Computed values

Compound & Space group & System & Functional & Calculated ε(lowest unoccupied) − ε(highest occupied) [eV] \\
\hline
Mo$_{2}$S$_{2}$SeTe & P3m1, no. 156 & neutral Se vacancy defect (Vac$_{\mathrm{Se}}$), calculated in a cell of 24 atoms & PBE0 & 0.000 \\